We ran PBEsol on rock-salt SmTe [Fm-3m] (4f electrons in the valence) and found that its energy of formation is -1.67 eV per atom.
When CsCuS6 [P-1] is calculated with revPBE+D3, the energy of formation is -0.33 eV per atom.
When orthorhombic Y-Au compound YAu3 [Pmmn] is calculated with PBE0, the energy of formation is -0.72 eV per atom.
When zinc-blende indium phosphide [F-43m] is calculated with vdW-DF2, the energy of formation is -0.24 eV per atom. Measurements on it find a formation enthalpy of -88.7 kJ/mol (298 K).
We ran vdW-DF3-opt2 on orthorhombic titanium oxybromide (TiOBr) [Pmmn] and found that its energy of formation is -2.27 eV per atom.
We ran r²SCANh on tetragonal barium molybdate and found that its energy of formation is -2.74 eV per atom. When it is measured, the formation enthalpy is -373.8 kcal/mol (298 K).
When B2 cobalt aluminide [Pm-3m] is calculated with PBE, the energy of formation is -0.59 eV per atom. Measurements on it find a formation enthalpy of -108 kJ/mol.
When SrAuSi3 [I4mm] is calculated with optB88-vdW, the energy of formation is -0.35 eV per atom.